Computed values

## SbTeI in C2/m, #12
r²SCAN+rVV10 results
hole mass in the heaviest direction: 1.17 mₑ
holes' distance to the next band at their edge: 0.52 eV
electrons' least distance to the next band, among the states near their edge: 0.77 eV
holes' least distance to the next band, among the states near their edge: 0.21 eV
greatest mass of either carrier in any direction: 1.25 mₑ
greater of the two carriers' density-of-states masses: 1.19 mₑ

## Na<sub>2</sub>Sr<sub>2</sub>U<sub>3</sub>O<sub>12</sub> in R-3m, #166
r²SCAN results
magnetic moment: 0.00 μB per atom